Crystal & Symmetry & Functional & Formation energy per atom [eV per atom] & observed \\
\hline
YInS3 & R-3 & DFT (r2SCAN) & -1.54 & - \\
SmNi2Sb2 & P4/nmm & DFT (r2SCAN) & -0.66 & - \\
BaBe2CdH8 & P-3m1 & DFT (r2SCAN) & -0.20 & - \\
FeHPO4 & Pnma & r²SCAN+U & -1.94 & - \\
HfTi2O & Cmmm & DFT (r2SCAN) & -1.55 & - \\
B4C & P1 & DFT (r2SCAN) & -0.02 & B4C (R-3m): formation enthalpy = -17.1 kcal/mol (298 K) \\
MgFeF5 & C2/c & r²SCAN+U & -3.10 & - \\
Ba2NpAmO6 & C2/m & r²SCAN+U & -3.30 & - \\
Mg5In4 & I4/mmm & DFT (r2SCAN) & -0.09 & - \\
Mg3RhCu2 & P4/mmm & DFT (r2SCAN) & -0.22 & - \\
Ti3Al4C6 & R-3m & DFT (r2SCAN) & -0.50 & - \\
Mn6Rh5Au & Immm & DFT (r2SCAN) & -0.42 & - \\
ordered Cs0.4Rb0.6H & C2/m & r²SCAN+rVV10 & -0.26 & - \\
Cu2MnTi3(PO4)6 & P1 & r²SCAN+U & -2.50 & - \\
ScCuAgGa & F-43m & DFT (r2SCAN) & -0.30 & - \\
Sr2Co12P7 & P-6 & DFT (r2SCAN) & -0.53 & - \\
La3Pt4Ge2Si2 & Immm & DFT (r2SCAN) & -1.19 & - \\
CaMg2Zn2Ga2 & R-3m & DFT (r2SCAN) & -0.31 & - \\
KNa3Cd4F12 & Im-3 & DFT (r2SCAN) & -2.66 & - \\
Ta3S4 & C2/m & DFT (r2SCAN) & -1.08 & - \\
Sr2Pt4Ga3P & P-4m2 & DFT (r2SCAN) & -0.93 & - \\
VFe4Pt5 & P4/mmm & DFT (r2SCAN) & -0.40 & - \\
Mg5Bi & Pmmn & DFT (r2SCAN) & -0.05 & - \\
CaYPt & Pnma & DFT (r2SCAN) & -0.91 & - \\